According to transition-state theory on r2SCAN+rVV10, the reaction [C4H11O3Si]* + Ru(tmm)(CO)3 → [C4H11O3Si]Ru(tmm)(CO)2* + CO (Ru(tmm)(CO)3 = tricarbonyl(trimethylenemethane)ruthenium) at a full inhibitor layer of butyltrihydroxysilane (bound by Si(nBu)(OH)3 → SiC4H11O3* + ½ H2; 5.6 per nm²) on bare TiN(100) (1.78 nm² cell, gas at 10 Pa) (remark: not checked against measurements; from a constrained structure, not a true saddle; with estimated vibrations) has a log10 of the fraction of impinging molecules that react at 250 °C of -81.3.

According to transition-state theory with Eckart tunneling on ωB97M-V//ωB97X-D3(BJ), the gas-phase reaction HfCl4 + Si(NH2)(OSiH3)3 → Hf(NH2)Cl3 + SiCl(OSiH3)3 (second reactant: a molecular model of an amino group on oxide; surface modeled: silicon oxynitride) (remark: not checked against measurements; the pair has a much lower bound form, so the molecule may stay on the site instead; another of the model's groups binds in the highest saddle, which may lie too low; overstated, as the saddle lies below the reactants) has a log10 P_rxn (per collision, T = 100 °C, high-pressure limit) of -8.3, a log10 P_rxn (per collision, T = 200 °C, high-pressure limit) of -8.3, a log10 P_rxn (per collision, T = 300 °C, high-pressure limit) of -8.3 and a log10 P_rxn (per collision, T = 400 °C, high-pressure limit) of -8.2.

At the transition-state theory with Eckart tunneling on ωB97M-V//ωB97X-D3(BJ) level, the homogeneous gas-phase protolytic reaction between SiF4 and HCl producing SiClF3 and HF (remark: this method missed its lab check on rates) shows a log10 P_rxn (per collision, T = 100 °C, high-pressure limit) of -25.0, a log10 P_rxn (per collision, T = 200 °C, high-pressure limit) of -20.4, a log10 P_rxn (per collision, T = 300 °C, high-pressure limit) of -17.4 and a log10 P_rxn (per collision, T = 400 °C, high-pressure limit) of -15.3.

At the transition-state theory with Eckart tunneling on ωB97M-V//ωB97X-D3(BJ) level, the gas-phase reaction C6H5NH2 + cyclo[OSiH2OSiH2OSiH2] → C6H5NHSiH2OSiH2OSiH2OH (second reactant: a molecular model of a siloxane ring of three Si; surface modeled: silica) (remark: not checked against measurements) shows a log10 P_rxn (per collision, T = 100 °C, high-pressure limit) of -22.1, a log10 P_rxn (per collision, T = 200 °C, high-pressure limit) of -18.7, a log10 P_rxn (per collision, T = 300 °C, high-pressure limit) of -16.5 and a log10 P_rxn (per collision, T = 400 °C, high-pressure limit) of -14.9.

According to transition-state theory with Eckart tunneling on ωB97M-V//ωB97X-D3(BJ), the homogeneous gas reaction in which Zn(CH3)2 and Si2H6 swap ligands to yield ZnH(CH3) and CH3SiH2SiH3 (remark: not checked against measurements) has a log10 P_rxn (per collision, T = 100 °C, high-pressure limit) of -24.8, a log10 P_rxn (per collision, T = 200 °C, high-pressure limit) of -20.5, a log10 P_rxn (per collision, T = 300 °C, high-pressure limit) of -17.8 and a log10 P_rxn (per collision, T = 400 °C, high-pressure limit) of -15.8.

At the transition-state theory on r2SCAN+rVV10 level, the reaction MoO2Br2 → MoBr* + O* + O* + Br* (in which further bonds part too) on Mo(110) (clean surface) (1.12 nm² cell, gas at 10 Pa) (remark: this method missed its lab check on sticking probabilities; an upper limit; no saddle was found) shows a log10 of the fraction of impinging molecules that react at 250 °C of 0.0.

According to transition-state theory on rev-vdW-DF2//r2SCAN+rVV10, the reaction Hf(NO3)4 → HfN4O12* (with its ring open) at a full inhibitor layer of bis(dimethylamino)dimethylsilane (bound by SiMe2(NMe2)2 → SiC6H17N2* + ½ H2; 1.9 per nm²), less one molecule per cell, on Ru(0001) (clean surface) (1.57 nm² cell, gas at 10 Pa) (remark: not checked against measurements; an upper limit; with estimated vibrations) has a log10 of the fraction of impinging molecules that react at 250 °C of 0.0.

At the transition-state theory on optB88-vdW//r2SCAN+rVV10 level, the reaction BuPO3H2 → O2P(OH)Bu* + H* (by O-H scission, with the H going to the surface's N; BuPO3H2 = butylphosphonic acid) on bare cubic TaN(100), distorted (1.54 nm² cell, gas at 10 Pa) (remark: r2SCAN+rVV10 missed its lab check on sticking probabilities; a structure isn't fully relaxed; an upper limit; its electronic state is in doubt; no saddle was found; the ideal slab's distortion is peculiar to this cell) shows a log10 of the fraction of impinging molecules that react at 250 °C of 0.0.

At the transition-state theory with Eckart tunneling on ωB97M-V//ωB97X-D3(BJ) level, the addition reaction WOCl4 + SiH4 → WH(SiH3O)Cl4 in the gas phase (remark: not checked against measurements; may be far slower at low pressure) shows a log10 P_rxn (per collision, T = 100 °C, high-pressure limit) of -18.7, a log10 P_rxn (per collision, T = 200 °C, high-pressure limit) of -15.6, a log10 P_rxn (per collision, T = 300 °C, high-pressure limit) of -13.6 and a log10 P_rxn (per collision, T = 400 °C, high-pressure limit) of -12.1.

At the transition-state theory with Eckart tunneling on ωB97M-V//ωB97X-D3(BJ) level, the gas-phase oxidative addition Mo(CO)5 + HI → MoHI(CO)5 (remark: this method missed its lab check on rates; in ωB97M-V at 300 °C it's limited by collisions, so only an upper bound; part of the path wasn't followed, so the barrier may be higher; one step's saddle wasn't found in DFT; overstated, as the saddle lies below the reactants; may be far slower at low pressure) shows a log10 P_rxn (per collision, T = 100 °C, high-pressure limit) of 0.0, a log10 P_rxn (per collision, T = 200 °C, high-pressure limit) of 0.0, a log10 P_rxn (per collision, T = 300 °C, high-pressure limit) of 0.0 and a log10 P_rxn (per collision, T = 400 °C, high-pressure limit) of 0.0.

According to transition-state theory on r2SCAN+rVV10, the reaction N-H* + Mo(NMe2)4 → N-Mo(NMe2)3* + HNMe2 (Mo(NMe2)4 = tetrakis(dimethylamido)molybdenum) on non-crystalline Si3N4 with 4.3 surface NH2 and 4.3 surface NH per square nanometer (1.16 nm² cell, gas at 10 Pa) (remark: this method missed its lab check on sticking probabilities; its edge-sharing tetrahedra may be unusually reactive; one patch of a glass that a learned potential made; the slab has a lower form) has a log10 of the fraction of impinging molecules that react at 250 °C of -5.7.

At the transition-state theory with Eckart tunneling on ωB97M-V//ωB97X-D3(BJ) level, the homogeneous gas-phase protolytic reaction between HfCl4 and HI producing HfCl3I and HCl (remark: this method missed its lab check on rates) shows a log10 P_rxn (per collision, T = 100 °C, high-pressure limit) of -9.4, a log10 P_rxn (per collision, T = 200 °C, high-pressure limit) of -8.1, a log10 P_rxn (per collision, T = 300 °C, high-pressure limit) of -7.3 and a log10 P_rxn (per collision, T = 400 °C, high-pressure limit) of -6.6.

According to transition-state theory on HSE06-D3(BJ)//r2SCAN+rVV10, the reaction O-H* + Mo(NtBu)2(NMe2)2 → O-Mo(NtBu)2(NMe2)* + HNMe2 (Mo(NtBu)2(NMe2)2 = bis(tert-butylimido)bis(dimethylamido)molybdenum) on amorphous MoO3 with 4.1 OH/nm² (model of the native oxide on Mo) (1.46 nm² cell, gas at 10 Pa) (remark: r2SCAN+rVV10 missed its lab check on sticking probabilities; an upper limit; no saddle was found; one patch of a glass that a learned potential made) has a log10 of the fraction of impinging molecules that react at 250 °C of 0.0.

At the transition-state theory with Eckart tunneling on ωB97M-V//ωB97X-D3(BJ) level, the gas-phase abstraction SiH3I + H → SiH3 + HI shows a log10 P_rxn (per collision, T = 100 °C, high-pressure limit) of -5.4, a log10 P_rxn (per collision, T = 200 °C, high-pressure limit) of -4.5, a log10 P_rxn (per collision, T = 300 °C, high-pressure limit) of -3.9 and a log10 P_rxn (per collision, T = 400 °C, high-pressure limit) of -3.5.

At the transition-state theory with Eckart tunneling on ωB97M-V//ωB97X-D3(BJ) level, the gas-phase reaction HfCp2Cl2 + SiH3NHSiH3 → Hf(N(SiH3)2)CpCl2 + CpH (second reactant: a molecular model of an imide bridge; surface modeled: silicon nitride) (remark: not checked against measurements) shows a log10 P_rxn (per collision, T = 100 °C, high-pressure limit) of -24.5, a log10 P_rxn (per collision, T = 200 °C, high-pressure limit) of -20.8, a log10 P_rxn (per collision, T = 300 °C, high-pressure limit) of -18.4 and a log10 P_rxn (per collision, T = 400 °C, high-pressure limit) of -16.7.

At the transition-state theory with Eckart tunneling on ωB97M-V//ωB97X-D3(BJ) level, the gas-phase reaction SiCl(CH3)3 + cyclo[NHSiH2NHSiH2] → Si(CH3)3(NHSiH2NHSiH2Cl) (second reactant: a molecular model of a silazane ring of two Si; surface modeled: silicon nitride) (remark: not checked against measurements; a structure keeps a stray imaginary mode) shows a log10 P_rxn (per collision, T = 100 °C, high-pressure limit) of -18.8, a log10 P_rxn (per collision, T = 200 °C, high-pressure limit) of -16.1, a log10 P_rxn (per collision, T = 300 °C, high-pressure limit) of -14.4 and a log10 P_rxn (per collision, T = 400 °C, high-pressure limit) of -13.2.

At the transition-state theory on HSE06-D3(BJ)//r2SCAN+rVV10 level, the reaction O-H* + MoCl5 → O-MoCl4* + HCl on non-crystalline HfO2 with 6.7 surface OH groups per square nanometer (1.19 nm² cell, gas at 10 Pa) (remark: r2SCAN+rVV10 missed its lab check on sticking probabilities; one patch of a glass that a learned potential made; the saddle may be that of another motion; with estimated vibrations) shows a log10 of the fraction of impinging molecules that react at 250 °C of 0.0.

According to transition-state theory with Eckart tunneling on ωB97M-V//ωB97X-D3(BJ), the addition reaction MoO2Cl2 + BCl3 → MoO(BCl2O)Cl3 in the gas phase (remark: not checked against measurements; part of the path wasn't followed, so the barrier may be higher; may be far slower at low pressure) has a log10 P_rxn (per collision, T = 100 °C, high-pressure limit) of -7.3, a log10 P_rxn (per collision, T = 200 °C, high-pressure limit) of -7.0, a log10 P_rxn (per collision, T = 300 °C, high-pressure limit) of -6.8 and a log10 P_rxn (per collision, T = 400 °C, high-pressure limit) of -6.6.

At the transition-state theory with Eckart tunneling on ωB97M-V//ωB97X-D3(BJ) level, the gas-phase reaction MoCl5 + Si(CH3)(OSiH3)3 → Mo(CH3)Cl4 + SiCl(OSiH3)3 (second reactant: a molecular model of a methyl; surface modeled: a low-k organosilicate) (remark: not checked against measurements) shows a log10 P_rxn (per collision, T = 100 °C, high-pressure limit) of -26.9, a log10 P_rxn (per collision, T = 200 °C, high-pressure limit) of -22.8, a log10 P_rxn (per collision, T = 300 °C, high-pressure limit) of -20.2 and a log10 P_rxn (per collision, T = 400 °C, high-pressure limit) of -18.2.

At the transition-state theory with Eckart tunneling on ωB97M-V//ωB97X-D3(BJ) level, the gas-phase protolysis NbCl5 + (CH3)3CNH2 → Nb((CH3)3CNH)Cl4 + HCl (remark: this method missed its lab check on rates) shows a log10 P_rxn (per collision, T = 100 °C, high-pressure limit) of -10.0, a log10 P_rxn (per collision, T = 200 °C, high-pressure limit) of -9.1, a log10 P_rxn (per collision, T = 300 °C, high-pressure limit) of -8.5 and a log10 P_rxn (per collision, T = 400 °C, high-pressure limit) of -8.0.

According to transition-state theory with Eckart tunneling on ωB97M-V//ωB97X-D3(BJ), the gas-phase protolysis MoH2Cp2 + HI → MoH2CpI + CpH (remark: this method missed its lab check on rates) has a log10 P_rxn (per collision, T = 100 °C, high-pressure limit) of -17.5, a log10 P_rxn (per collision, T = 200 °C, high-pressure limit) of -14.6, a log10 P_rxn (per collision, T = 300 °C, high-pressure limit) of -12.8 and a log10 P_rxn (per collision, T = 400 °C, high-pressure limit) of -11.5.

At the transition-state theory with Eckart tunneling on ωB97M-V//ωB97X-D3(BJ) level, the gas-phase reaction HfCpCl3 + HOSiH2OSiH2OH → Hf(OSiH2OSiH2OH)Cl3 + CpH (second reactant: a molecular model of a pair of neighbouring silanols; surface modeled: silica) (remark: not checked against measurements; a proton relay through the neighboring OH wasn't searched, and can be far lower; another of the model's groups binds in the highest saddle, which may lie too low) shows a log10 P_rxn (per collision, T = 100 °C, high-pressure limit) of -9.7, a log10 P_rxn (per collision, T = 200 °C, high-pressure limit) of -9.4, a log10 P_rxn (per collision, T = 300 °C, high-pressure limit) of -9.1 and a log10 P_rxn (per collision, T = 400 °C, high-pressure limit) of -8.9.

At the transition-state theory with Eckart tunneling on ωB97M-V//ωB97X-D3(BJ) level, the gas-phase reaction Ru(C2H5)Cp(CO)2 + Si(OH)(CH3)(OSiH3)2 → Ru(OSi(CH3)(OSiH3)2)Cp(CO)2 + C2H6 (second reactant: a molecular model of a silanol beside a methyl; surface modeled: a low-k organosilicate) (remark: not checked against measurements) shows a log10 P_rxn (per collision, T = 100 °C, high-pressure limit) of -39.5, a log10 P_rxn (per collision, T = 200 °C, high-pressure limit) of -32.8, a log10 P_rxn (per collision, T = 300 °C, high-pressure limit) of -28.4 and a log10 P_rxn (per collision, T = 400 °C, high-pressure limit) of -25.3.

At the transition-state theory with Eckart tunneling on ωB97M-V//ωB97X-D3(BJ) level, the gas-phase reaction Hf(CH3O)(MeCp)2(CH3) + Si(NH2)4 → Hf(NHSi(NH2)3)(CH3O)(MeCp)(CH3) + MeCpH (second reactant: a molecular model of an amino group; surface modeled: silicon nitride; MeCpH: 1-methylcyclopentadiene) (remark: not checked against measurements; another of the model's groups binds in the highest saddle, which may lie too low) shows a log10 P_rxn (per collision, T = 100 °C, high-pressure limit) of -19.1, a log10 P_rxn (per collision, T = 200 °C, high-pressure limit) of -16.7, a log10 P_rxn (per collision, T = 300 °C, high-pressure limit) of -15.1 and a log10 P_rxn (per collision, T = 400 °C, high-pressure limit) of -13.9.